First-principles data

At the DFT-PBEsol level, the Ta4GeC3 (0001) surface (space group P63/mmc) shows a specific surface energy of 1.94 J/m2.
According to r²SCAN+rVV10, the Cs2Bi6O3S6Cl2 (100) surface (space group C2/m) has a specific surface energy of 0.17 J/m2.
At the DFT-r2SCAN level, the Sc2ZrRe5 (0001) surface (space group R-3m) shows a specific surface energy of 2.70 J/m2.
According to r²SCAN+U+rVV10, the La3CuO6 (110) surface (space group P2/m) has a specific surface energy of 0.98 J/m2.
At the r²SCAN+U level, the K3Ni2TaO6 (131) surface (space group C2/m) shows a specific surface energy of 0.55 J/m2.
According to DFT-r2SCAN, the FeCoB8 (110) surface (space group P2/m) has a specific surface energy of 1.75 J/m2.
According to r²SCAN+rVV10, the (100) surface of Cs2ZrSnTe4 (space group Pbcm) has a specific surface energy of 0.29 J/m2.
According to DFT-r2SCAN, the Sr2ThSi4O12 (100) surface (space group P4/nbm) (another cut) (remark: may be polar) has a specific surface energy of 2.35 J/m2.
According to DFT-r2SCAN, the LuNi3Cu2 (02-21) surface (space group R3m) (no spin) has a specific surface energy of 2.02 J/m2.
At the DFT-r2SCAN level, the LuCoGeO5 (121) surface (space group Pbam) (no spin) shows a specific surface energy of 1.75 J/m2.
At the DFT-r2SCAN level, the Ag8PbMg16ZnGa6S32 (101) surface (space group P-42m) (remark: may be polar) shows a specific surface energy of 0.60 J/m2.
According to DFT-r2SCAN, the (012) surface of Ta2NiRhB2 (space group Pmn21) (no spin) has a specific surface energy of 3.03 J/m2.
According to DFT-r2SCAN, the HfTiWGa4 (110) surface (space group I-4m2) has a specific surface energy of 1.84 J/m2.
At the DFT-r2SCAN level, the RbTaTeO6 (110) surface (space group Imma) shows a specific surface energy of 1.23 J/m2.
According to DFT-r2SCAN, the ZrTaCuGeSi2Se (001) surface (space group P4/nmm) has a specific surface energy of 0.14 J/m2.
At the DFT-r2SCAN level, the MgFe2Ir4Be (103) surface (space group I41/amd) shows a specific surface energy of 2.50 J/m2.
At the r²SCAN+rVV10 level, the Cu2ZnSnTe3Se (010) surface (space group Cm) shows a specific surface energy of 0.51 J/m2.
According to r²SCAN+rVV10, the Ac2MgHfTe6 (100) surface (space group P21/c) has a specific surface energy of 0.61 J/m2.
At the DFT-r2SCAN level, the (0001) surface of Hf6Ta3Sn4C6 (space group R-3m) shows a specific surface energy of 0.64 J/m2.
At the DFT-r2SCAN level, the double perovskite Ca2GaTaO6 (100) surface shows a specific surface energy of 1.41 J/m2.
At the DFT-r2SCAN level, the (001) surface of BaTa10C9 (space group P4/mmm) shows a specific surface energy of 0.47 J/m2.
At the DFT-r2SCAN level, the CoPdPt2 (10-14) surface (space group R-3m) shows a specific surface energy of 1.71 J/m2.
At the vdW-DF-cx level, the LuTe2 (0001) surface (space group P-3m1) shows a specific surface energy of 0.22 J/m2.
At the r²SCAN+rVV10 level, the BiOS (107) surface (space group I4/mmm) (remark: may be polar) shows a specific surface energy of 0.69 J/m2.